According to DFT (LDA), SbAs (R3m) has a D(E) averaged from about 0.2 eV below to about 0.2 eV above EF of 0.074 states/eV per atom.
At the DFT-PBE level, Cu (Fd-3m) shows a D(E) averaged from about 0.2 eV below to about 0.2 eV above EF of 0.303 states/eV per atom.
At the revPBE level, Ba₂NbSnO₆ (P4/mmm) (+1.5% biaxial strain in the (001) plane) shows a D(E) averaged from about 0.2 eV below to about 0.2 eV above EF of 0.107 states/eV per atom.
At the DFT-PBE level, RuH₃ (R-3c) shows a D(E) averaged from about 0.2 eV below to about 0.2 eV above EF of 0.495 states/eV per atom, an electron spin polarization in an energy window around EF of -9.79 % and a maximum local spin moment of 0.326 Bohr magnetons.
According to PBE+D3, Ga₂Te₃ (R-3m) has a D(E) averaged from about 0.2 eV below to about 0.2 eV above EF of 0.322 states/eV per atom.
According to PBE+D3+U, CuSbCl₂I₂ (P3m1) (at 2 GPa) has a D(E) averaged from about 0.2 eV below to about 0.2 eV above EF of 0.369 states/eV per atom.
At the DFT-PBEsol level, BaSb2 (P21/m) (-1.5% biaxial strain in the (001) plane) shows a D(E) averaged from about 0.2 eV below to about 0.2 eV above EF of 0.200 states/eV per atom, a strain energy per atom of 2.922 meV atom⁻¹ and an average of the two in-plane principal stresses (tension taken as positive) of -0.850 GPa.
At the DFT-PBEsol level, Ba2TiTaO6 (P4/mmm) (+0.5% biaxial strain in the (001) plane) shows a D(E) averaged from about 0.2 eV below to about 0.2 eV above EF of 0.216 states/eV per atom, a strain energy per atom of 0.632 meV atom⁻¹ and an average of the two in-plane principal stresses (tension taken as positive) of 1.914 GPa.
According to DFT-PBE, CuOsCa2O6 (Fm-3m) has a D(E) averaged from about 0.2 eV below to about 0.2 eV above EF of 0.578 states/eV per atom and an electron spin polarization in an energy window around EF of 37.71 %.
According to TPSS, osbornite (TiN) (-2.4% uniaxial strain along [111]) has a D(E) averaged from about 0.2 eV below to about 0.2 eV above EF of 0.412 states/eV per atom, a mean magnitude of the group velocity on the Fermi surface of 7.151 10⁵ m/s, a strain energy per atom of 7.672 meV atom⁻¹ and a σ_uniaxial (tensile > 0) of -9.955 GPa.
At the DFT-PBE level, Cu6InBi (Pmm2) (+3% biaxial strain in the (001) plane) shows a D(E) averaged from about 0.2 eV below to about 0.2 eV above EF of 0.300 states/eV per atom, a strain energy per atom of 8.340 meV atom⁻¹ and an average of the two in-plane principal stresses (tension taken as positive) of 2.783 GPa.
According to TPSS, Li₄AgInGe₂ (R-3m) has a D(E) averaged from about 0.2 eV below to about 0.2 eV above EF of 0.315 states/eV per atom.
According to DFT-PBEsol, InBNSb (Pmm2) has a D(E) averaged from about 0.2 eV below to about 0.2 eV above EF of 0.253 states/eV per atom and a mean magnitude of the group velocity on the Fermi surface of 7.302 10⁵ m/s.
At the optB88-vdW level, Au₂Cu₂In₃Sn (Pmm2) (+1% biaxial strain in the (001) plane, other dimensions held) shows a D(E) averaged from about 0.2 eV below to about 0.2 eV above EF of 0.340 states/eV per atom.
At the DFT-PBE level, Ti₄MoAl₃ (Cm) (-3% biaxial strain in the (100) plane, other dimensions held) shows a D(E) averaged from about 0.2 eV below to about 0.2 eV above EF of 0.757 states/eV per atom.
According to AM05, Hf₂TaMoSi₄ (Pmm2) has a D(E) averaged from about 0.2 eV below to about 0.2 eV above EF of 0.433 states/eV per atom.
According to vdW-DF, HfTiN2 (P4/mmm) (+3.6% shear strain between [100] and [001]) has a D(E) averaged from about 0.2 eV below to about 0.2 eV above EF of 0.444 states/eV per atom, a mean magnitude of the group velocity on the Fermi surface of 6.815 10⁵ m/s, a strain energy per atom of 5.634 meV atom⁻¹ and a shear stress τ of 4.670 GPa.
According to WC, Ta₃WHfC₅ (Imm2) (on the lattice of Ta3WVC5) has a D(E) averaged from about 0.2 eV below to about 0.2 eV above EF of 0.311 states/eV per atom.
According to rSCAN, SnZnTe₂ (R-3m) has a D(E) averaged from about 0.2 eV below to about 0.2 eV above EF of 0.285 states/eV per atom and a mean magnitude of the group velocity on the Fermi surface of 7.560 10⁵ m/s.
At the DFT (LDA) level, PbH₄ (Cmcm) shows a D(E) averaged from about 0.2 eV below to about 0.2 eV above EF of 0.146 states/eV per atom.
According to DFT-PBE, Mo₂Ru₂CN₃ (P3m1) has a D(E) averaged from about 0.2 eV below to about 0.2 eV above EF of 0.835 states/eV per atom.
According to DFT-PBE, ZrHfTa₂Si₂ (Amm2) (at 6 GPa) has a D(E) averaged from about 0.2 eV below to about 0.2 eV above EF of 0.748 states/eV per atom.
At the DFT-PBEsol level, Fe3Ge (Fm-3m) (remark: doubtful) shows a D(E) averaged from about 0.2 eV below to about 0.2 eV above EF of 0.774 states/eV per atom.
At the rev-vdW-DF2 level, HfReS2Te2 (P3m1) shows a D(E) averaged from about 0.2 eV below to about 0.2 eV above EF of 0.759 states/eV per atom.
According to DFT-PBE, Au5Sn (R32) has a D(E) averaged from about 0.2 eV below to about 0.2 eV above EF of 0.264 states/eV per atom.
According to rVV10, V₂O₅ (I4/mmm) (at 1.5 GPa) has a D(E) averaged from about 0.2 eV below to about 0.2 eV above EF of 0.309 states/eV per atom.
At the DFT (LDA) level, TiIrCoNi (Pmmm) shows a D(E) averaged from about 0.2 eV below to about 0.2 eV above EF of 0.929 states/eV per atom, a mean magnitude of the group velocity on the Fermi surface of 2.925 10⁵ m/s, an electron spin polarization in an energy window around EF of 4.07 % and a maximum local spin moment of 0.224 Bohr magnetons.
According to PBEsol+D3(BJ), SnC₆ (P6/mmm) has a D(E) averaged from about 0.2 eV below to about 0.2 eV above EF of 0.249 states/eV per atom.
At the DFT-PBEsol level, TiNbNi₂Si₄ (P2/m) shows a D(E) averaged from about 0.2 eV below to about 0.2 eV above EF of 0.549 states/eV per atom.
According to vdW-DF-C09, InGaSe₂Te (R3m) has a D(E) averaged from about 0.2 eV below to about 0.2 eV above EF of 0.245 states/eV per atom.
At the PBEsol+SOC level, α-Sn (Fd-3m) shows a D(E) averaged from about 0.2 eV below to about 0.2 eV above EF of 0.081 states/eV per atom.
According to PW91, ordered Zr₀.₅Ti₀.₅Si (Pmmn) has a D(E) averaged from about 0.2 eV below to about 0.2 eV above EF of 0.399 states/eV per atom.